DFT results

Within rev-vdW-DF2 on r²SCAN+rVV10 geometries, the reaction B-O + HF → B-F + H-O of one molecule with one B-O bond in borophosphosilicate glass with three B and two P to 14 Si (modelled as Si28B6P4O75) (at one 1.36 Å bond picked for a low transition state, with the attacked B bonded to 3 O, and the leaving O to 1 B and 1 Si at an angle of 139° to the bond) (remark: barely checked against measurements; the glass is a bond-switching model; probably about 0.2 eV too low, to judge by coupled cluster on molecules; the attacked bond doesn't fully break) is found to have a reaction barrier measured from the free molecule and the empty glass of 0.60 eV and a ΔE‡ relative to the molecule's lowest minimum beside the bond of 0.95 eV.

NH2 adsorbed on Ru(0001) precovered with 1.3 chd per nm² (1.59 nm² cell, chd: 1,3-cyclohexadiene) was studied in rev-vdW-DF2 (remark: the search may have missed a lower arrangement of the layer), where its net Bader charge of the adsorbate equals -0.36 e, its ΔΦ (after minus before adsorption) equals -0.19 eV and its highest harmonic vibrational frequency of the adsorbate equals 3406 cm-1.

Within r²SCAN+rVV10, a freestanding HfO₂ membrane with (001) faces and 6 cation layers, derived from the polar oIII polymorph (Pca2_1) (polar axis c, at -1.5% biaxial strain, bare, faces named by its polarization as cut) (remark: not checked against measurements; the film left that phase as it relaxed, and what it became depends on the search) is found to have a ⟨q_Bader⟩ of cations in cation layer 1 (numbered from the surface that P points to) of 2.58 e, a ⟨q_Bader⟩ of cations in cation layer 2 (numbered from the surface that P points to) of 2.65 e, a ⟨q_Bader⟩ of cations in cation layer 3 (numbered from the surface that P points to) of 2.65 e, a ⟨q_Bader⟩ of cations in cation layer 4 (numbered from the surface that P points to) of 2.65 e, a ⟨q_Bader⟩ of cations in cation layer 5 (numbered from the surface that P points to) of 2.65 e and a ⟨q_Bader⟩ of cations in cation layer 6 (numbered from the surface that P points to) of 2.58 e.

the reaction Sc(MeCp)2* + H* → Sc(MeCp)* + MeCpH* on Al/Sc-terminated Al3Sc(111) (MeCpH: 1-methylcyclopentadiene) was studied in RPBE//rev-vdW-DF2 (remark: this method puts whole depositions too far uphill), where its reaction energy at infinite separation of the adsorbed species equals 0.48 eV.

The reaction O-H* + HfCl4 → O-HfCl3* + HCl at a full inhibitor layer of benzotriazole (bound by benzotriazole + OH* → C6H4N3* + H2O; 2.1 per nm²) on amorphous SiO2 with 4.1 OH per nm² (1.45 nm² cell, gas at 10 Pa) was studied in transition-state theory on optB88-vdW//r²SCAN+rVV10 (remark: not checked against measurements; one patch of a glass that a learned potential made; the slab has a lower form; with estimated vibrations), where its Arrhenius activation energy of the surface reaction starting from the adsorbed state at 250 °C equals 0.83 eV, its base-10 logarithm of the unimolecular rate constant from the adsorbed state in s⁻¹ at 250 °C equals 5.1 and its log10 of the reaction probability per surface collision at 250 °C equals -1.0.

lutetium monosilicide [Cmcm] (r2SCAN structure, axes c < a < b) was studied in r²SCAN+SOC + Boltzmann transport with a constant relaxation time (remark: the same calculation in r2SCAN missed its lab check on Hall coefficients for a constant mean free path; so anisotropic that a polycrystal's value can lie far from the mean), where its normal Hall coefficient at 295 K (low field along a, negative for n-type conduction) equals 0.585 ×10⁻¹⁰ m³/C, its weak-field ordinary Hall coefficient at 295 K with the magnetic field along the b axis equals 3.63 ×10⁻¹⁰ m³/C, its ordinary Hall coefficient R0 in the low-field limit (T = 295 K, H ∥ c, negative for electrons) equals 6.81 ×10⁻¹⁰ m³/C and its 295 K ordinary Hall coeff. (low field, avg. over directions, − for electrons, + for holes) equals 3.68 ×10⁻¹⁰ m³/C.

Within ωB97X-D3(BJ), the gas-phase silylation NbF5 + Si2H6 → Nb(SiH3)F4 + SiH3F is found to have a d(Nb-F) for the reacting bond of reactant 1 of 1.87 angstrom, a Mayer bond order of the first reactant's reacting niobium–fluorine bond of 0.93, a Hirshfeld atomic charge on niobium in reactant 1 of 1.16 e, a d(Si–Si) of the reacting bond in the second reactant of 2.33 angstrom, a Si–Si Mayer BO (reacting bond of reactant 2) of 0.95 and a reaction-site Si charge in the second reactant from Hirshfeld population analysis of 0.2 e.

Within transition-state theory on optB88-vdW//r²SCAN+rVV10 (no better than guessing on published processes), the initial uptake of bis(ethylcyclopentadienyl)ruthenium after the inhibitor trimethoxy(propyl)silane (100 Pa; a layer with a one-molecule gap in each cell wherever it stays) on clean Ru(0001) vs. amorphous Ta₂O₅ with 4.7 OH/nm² (precursor at 10 Pa) (remark: r2SCAN+rVV10 missed its lab check on sticking probabilities; first steps on ideal surfaces, not a film's selectivity; one patch of a glass that a learned potential made; the limits are for a further step that takes 1 s or no time; the slab has a lower form; this approach missed its lab check on selectivity; uptake on Ta2O5 is rough) is found to have a lower limit of log10 r_uptake(Ru(0001)) − log10 r_uptake(Ta₂O₅) at 150 °C of 0.0 and an upper bound for the uptake rate on Ru(0001) relative to that on Ta₂O₅, as log10, at 150 °C of 11.2.

the SiCl₃⁻ + SiCl fragmentation channel in DEA to gaseous Si(SiCl₃)Cl was studied in CCSD(T)//ωB97X-D3(BJ) (remark: not checked against measurements), where its thermodynamic threshold (T = 0 K) equals -0.35 eV.

gaseous MoCpCl2 (name: dichloro(cyclopentadienyl)molybdenum) was studied in binary-encounter-Bethe (BEB) theory on Hartree-Fock orbitals with an ωB97M-V threshold (remark: not checked against measurements; Hartree-Fock's electronic state may differ from DFT's), where its σ_max (total electron-impact ionization) equals 20.8 Å² and its E(σ_max) for electron-impact ionization equals 73 eV.

The reaction O-H* + GaEt3 → O-GaEt2* + C2H6 (first ligand exchange) on hydroxylated α-Al2O3(0001), with 15.3 bridging OH per nm² (1.37 nm² cell) was studied in transition-state theory on rev-vdW-DF2//r²SCAN+rVV10 (remark: r2SCAN+rVV10 missed its lab check on barriers; a higher saddle may lie on the way; a lower path may exist), where its log10(k/s⁻¹) from the adsorbed state at 100 °C equals -3.4, its log10(k/s⁻¹) from the adsorbed state at 200 °C equals 0.2, its log10(k/s⁻¹) from the adsorbed state at 300 °C equals 2.5 and its log10(k/s⁻¹) from the adsorbed state at 400 °C equals 4.1.

Within r²SCAN + transition-state theory with a kT/h prefactor, V_O near the a-HfO₂/a-In₃GaZn₂O₈ interface (0.8 Å into the amorphous HfO2 from interface 1, total charge +2, reaction: H in the O vacancy + H on a nearby anion → the vacancy + H2) (remark: one path at one site in one model; the reactants have a lower arrangement; not checked against measurements) is found to have a log10 kf (kf in s⁻¹, ZPE-corrected) at 125 °C of 10.8 and a log10 kf (kf in s⁻¹, ZPE-corrected) at 400 °C of 11.9.

the gas-phase bond fission of SiCl₂(NiPr₂) yielding SiCl(NiPr₂) + Cl was studied in r²SCAN-D4//ωB97X-D3(BJ) (remark: not checked against measurements), where its BDE at 0 K equals 2.99 eV.

The vacancy-boron pair (V_{Ga}–B_{Ga}) in α-gallium nitride (net spin 2 μB at charge +1 and 3 μB at charge 0) was studied in DD-r²SCAN (remark: the same atoms are lower as another defect; may be a broken-symmetry spin state; the spin is unsure), where its E(1+/0) - E_VBM equals 1.08 eV and its E_CBM - E(1+/0) equals 2.61 eV.

Within r²SCAN+rVV10, Gd-doped wurtzite Ga₀.₇₅Sc₀.₂₅N with Gd on 16.7% of cation sites (stress-free, one quasi-random Ga28Sc12Gd8N48 cell) (remark: not checked against measurements) is found to have a static dielectric constant in the c-plane, strain-clamped of 11.68 and a κ33 (static, fixed strain) of 15.42.

the gas-phase dissociative electron attachment e⁻ + Mo(NtBu)2(NMe2)2 → Mo(NtBu)(NMe2)2⁻ + NtBu was studied in B2GP-PLYP-D3(BJ)//ωB97X-D3(BJ) (remark: not checked against measurements), where its thermodynamic threshold (T = 0 K) equals 4.89 eV.

gaseous Ag(dmamp) (dmamp: 1-dimethylamino-2-methyl-2-propoxo) was studied in ωB97M-V//PBE0-D3(BJ), where its spin multiplicity of the lowest-energy spin state equals 1.

Within r²SCAN, an In atom (bonded to 5 O; 3.50 Å from the defect) at an O vacancy holding one H (charge -1; as H on metal; the missing O was bonded to 2 In, 1 Ga and 1 Zn; nearest metals Zn at 1.8 Å, In at 1.8 Å, Zn at 2.5 Å, In at 2.7 Å and In at 3.5 Å) in In-Ga-Zn oxide (amorphous, 4:1:1 metal atomic ratio) (remark: such values missed their lab check, which had only other elements; a learned potential made the glass; it may ionize in a larger cell; metals trap two of the electrons, and in HSE06 such forms are almost never as stable as charge +1) is found to have a ¹¹⁵In NQCC (C_Q) of -239 MHz and an EFG asymmetry parameter η of 0.82.

an isolated neutral Ti–Ag atom pair (lowest electronic state found, relative to the separate atoms) was studied in scalar-relativistic CCSD(T) (remark: not checked against measurements), where its interaction potential at an internuclear distance of 1.3 Å equals 34.04 eV, its interaction potential at an internuclear distance of 1.4 Å equals 21.97 eV, its interaction potential at an internuclear distance of 1.5 Å equals 14.22 eV, its interaction potential at an internuclear distance of 1.6 Å equals 9.213 eV, its interaction potential at an internuclear distance of 1.8 Å equals 3.640 eV and its interaction potential at an internuclear distance of 2 Å equals 0.893 eV.

Within PBEsol, antipolar o-ZrO₂ (Pbca) with 18.8% Dy cation substitution compensated by 4.69% vacancies on the O sublattice (stress-free, one quasi-random Zr26Dy6O61 cell) (remark: not checked against measurements; the antipolar phase is strongly distorted; a more distorted form of the stress-free antipolar phase is lower) is found to have a shortest edge length of the pseudo-cubic unit cell of 5.092 angstrom, a median of the three pseudocubic lattice parameters of 5.149 angstrom and a maximum pseudocubic lattice parameter of 5.246 angstrom.

Within ωB97M-V/SMD//B3LYP-D4, the H₃O⁺-assisted cleavage of the Si–N bond of Si(NH₂)(OH)₂-N(SiH₃)₂ (a Si3N4 model cluster) by HF in water (3 further explicit waters, etchant at 1 mol/L, its parts already together, associative path) (remark: this method missed its lab check; probably overstates the barrier, as another protonated group would leave first; ωB97M-V's Si-N barriers are far below those from measured etch rates) is found to have a gas-phase electronic energy component of the Gibbs free energy of activation at 25 °C of 16.2 kJ/mol, a continuum solvation term of the activation Gibbs energy ΔG‡ at 25 °C of 13.6 kJ/mol, a ΔZPVE term in ΔG‡ (25 °C) of -6.4 kJ/mol, a ΔH‡_thermal (25 °C, excl. ZPE) of -1.5 kJ/mol and a -TΔS term in the Gibbs free energy barrier at 25 °C of 3.7 kJ/mol.

gaseous PtOBr (name: bromooxoplatinum) was studied in binary-encounter-Bethe (BEB) theory on Hartree-Fock orbitals with an ωB97M-V threshold (remark: not checked against measurements; its ionization threshold is unsure; Hartree-Fock's electronic state may differ from DFT's; a ground state's spin is unsure; spin-contaminated), where its electron-impact ionization rate constant (Maxwellian EEDF, Te = 2 eV) equals 2.5e-16 m³/s, its electron-impact ionization rate constant (Maxwellian EEDF, Te = 3 eV) equals 2.1e-15 m³/s, its electron-impact ionization rate constant (Maxwellian EEDF, Te = 5 eV) equals 1.4e-14 m³/s and its electron-impact ionization rate constant (Maxwellian EEDF, Te = 10 eV) equals 7.1e-14 m³/s.

A Zn atom (neighbours O at 1.93, 2.00 and 2.02 Å; H at 1.69 Å; nearest metal Zn at 3.06 Å; 1.69 Å from the defect) at an O vacancy holding one H (charge +1; as H on metal; the missing O was bonded to 3 In and 1 Zn; nearest metals Zn at 2.1 Å, In at 2.1 Å, In at 2.6 Å, In at 3.1 Å and In at 3.2 Å) in amorphous In-Zn mixed oxide with a molar In-to-Zn ratio of 1:2 was studied in HSE06 on r²SCAN geometries (remark: such values missed their lab check; a learned potential made the glass), where its ⁶⁷Zn C_Q equals 19.4 MHz and its EFG asymmetry parameter η equals 0.61.

Within r²SCAN-D4//PBE0-D3(BJ), the gas-phase reaction GaMe2(NEtMe) → GaHMe2 + MeN=CHMe (remark: not checked against measurements) is found to have an enthalpy of reaction at 298 K of 124.1 kJ/mol.

the ligand dissociation step Al(CH₃CH(CH₂)CH₃)(CH₃)_ads → Al(CH₃)_ads + CH₃CH(CH₂)CH₃_ads on the Al-terminated Al₃Ti(110) slab was studied in harmonic transition-state theory on rev-vdW-DF2 (remark: this method missed its lab check on barriers; no saddle, as the path falls straight to the products), where its 200 °C forward rate constant, log10(k/s⁻¹) equals 12.6, its 300 °C forward rate constant, log10(k/s⁻¹) equals 12.6, its 400 °C forward rate constant, log10(k/s⁻¹) equals 12.6 and its log10(k_rev/s⁻¹) at 300 °C, per site at unit coverages equals 11.7.

NH₃ on the Si/Ti-terminated (0001) surface of Ti₅Si₃ was studied in rev-vdW-DF2 (remark: the program warned about an electronic state), where its adsorption zero-point energy difference, adsorbed minus free state equals 0.1 eV, its net Bader charge of the adsorbate equals 0.05 e, its adsorbate-induced work function change, one adsorbate per 1.44 nm² equals -0.60 eV and its highest harmonic vibrational frequency of the adsorbate equals 3453 cm-1.

Within rev-vdW-DF2, substitutional Ge at a top-layer Al site of the Al-terminated θ-CuAl₂(001) surface (remark: this method missed its lab check on pure metals) is found to have a ΔE_sub (Ge from Ge(s), Al to Al(s)) of 0.07 eV.

Within LAK on r²SCAN geometries, an O atom (bonded to 1 In, 1 Ga and 1 Zn; 2.59 Å from the defect) at an O vacancy holding one H (charge +1; as H on metal; the missing O was bonded to 2 In and 2 Ga; nearest metals Ga at 1.9 Å, In at 2.2 Å, Ga at 2.6 Å, In at 2.8 Å and In at 3.5 Å) in non-crystalline InGaZnO₄ formed by cooling at 270 kelvin per picosecond (remark: such values missed their lab check; a learned potential made the glass) is found to have a nuclear quadrupole coupling constant C_Q of ¹⁷O of 5.35 MHz.

Within LDA on r²SCAN+rVV10 geometries, a freestanding Hf₀.₅Zr₀.₅O₂ membrane with (111) faces and 2 cation layers, derived from the polar oIII polymorph (Pca2_1) (polar axis c, Hf and Zr in alternate planes, with 4 H2O taken up on each face per 45 Å² cell) (remark: not checked against measurements) is found to have an energy of the parent bulk crystal relative to the bulk monoclinic (P21/c) phase of 43.3 meV per cation.

gaseous Fe(CO)3(NH3)⁻ (doublet, anion of: amminetricarbonyliron) was studied in r²SCAN-D4//ωB97X-D3(BJ), where its relative electronic energy of the quartet state (doublet = 0) equals 0.56 eV.

Phosphorus incorporated on the oxygen sublattice (P_{O}) in cubic strontium titanate was studied in r²SCAN with HSE06 band edges (remark: an unsure finite-size correction; the host's gap is unsure; this method missed its lab check), where its E(5+/3+) - E_VBM equals 2.52 eV and its E_CBM - E(5+/3+) equals 0.81 eV.

rutile TiO₂ with 2 Ti replaced by Sc and 1 by W in a supercell of 8 formula units (lowest arrangement found, stress-free, space group Imm2) was studied in r²SCAN+rVV10 (remark: not checked against measurements), where its effective coordination number (ECN) of scandium equals 5.9, its Δr_max(Sc) from the ideal site equals 0.09 angstrom, its ⟨W–X⟩ bond length equals 1.898 angstrom, its shortest W bond length equals 1.822 angstrom, its effective coordination number (ECN) of tungsten equals 5.6 and its Δr_max(W) from the ideal site equals 0.13 angstrom.